Computed values

## In3MoO6 (Ia-3, No. 206)
r2SCAN meta-GGA results
maximum local magnetic moment: 1.71 Bohr magnetons
saturation magnetization: 0.00 T
energy of the lowest non-ferromagnetic order relative to the ferromagnetic state: -23 meV per magnetic atom

## Ti4Mn6AlGe (R-3m)
r2SCAN meta-GGA results
maximum local magnetic moment: 2.82 Bohr magnetons
saturation magnetization: 0.00 T
modulus of the electron spin polarization P(E_F): 0.00 %

## Zn3Fe2SiS8(010) (Pc, No. 7)
r2SCAN meta-GGA results
surface energy σ: 0.30 J m-2

## CaAgTe2 (C2, No. 5)
r2SCAN meta-GGA results
density: 5.60 g/cm3
formation energy with respect to competing phases: 20 meV atom⁻¹
cohesive energy per atom: 3.35 eV per atom
density of states at the Fermi energy: 0.11 per eV per atom

## Zr4Ta2Mn7 (R-3m, No. 166)
r2SCAN meta-GGA results
mean atomic volume: 16.8 Å^3/atom

## YAl2Si2 (P-3m1), (01-13) surface
r2SCAN meta-GGA results
vacuum work function: 4.19 eV

## Cr4AlB4 (Immm), no spin
r2SCAN meta-GGA results
bulk modulus K: 273 GPa

## SrHfS4(112) (P42/mmc, No. 131)
r²SCAN+rVV10 results
remark: perhaps lowered by a distortion
surface energy σ: 0.37 J m-2

## CeThO4 (R-3m, No. 166)
HSE06 hybrid DFT results
calculated minimum direct energy gap: 3.61 eV

## Ga2IrO6 (P321, No. 150)
r2SCAN meta-GGA results
mean atomic volume: 10.2 Å^3/atom

## HfV2Co (Pmma, No. 51)
r2SCAN meta-GGA results
remark: the magnetic order is undecided
maximum local magnetic moment: 1.36 Bohr magnetons
saturation magnetization: 0.00 T
modulus of the electron spin polarization P(E_F): 0.00 %
energy of the lowest non-ferromagnetic order relative to the ferromagnetic state: -1 meV per magnetic atom

## AlSbSiO6 (P3, No. 143)
r²SCAN+rVV10 results
heat of formation: -2.53 eV per atom